otherwise clean Si(001)-2×1, with its top layer of Ge, reaction Cl* + H* → HCl(g) (recombinative desorption) at the two atoms of one dimer (Ge-Cl and Ge-H), 2.36 nm² cell by r2SCAN+rVV10 => zero-point energy difference between transition state and initial state -0.08 eV, zero-point vibrational energy (ZPVE) correction to the reaction energy for forming the separated products -0.06 eV